crystal; symmetry; method; CBM effective mass [m₀]
monoclinic IrSbS; No. 14; DFT (r2SCAN); 0.68
tetragonal GaAlSb2; No. 115; r2SCAN+rVV10; 0.14
monoclinic AgOF2; No. 5; r2SCAN+rVV10; 14.00
Tl2CeAg2Se4; C2/m; r2SCAN+rVV10; 44.00
monoclinic InB5O8(OH)2; No. 5; DFT (r2SCAN); 1.40
triclinic C14H19IN2; No. 2; r2SCAN+rVV10; 13.00
Tl3PmSb2S6; C2/m; r2SCAN+rVV10; 0.23
aluminogermanate sodalite Li4Al3Ge3O12Cl; -; DFT (r2SCAN); 0.52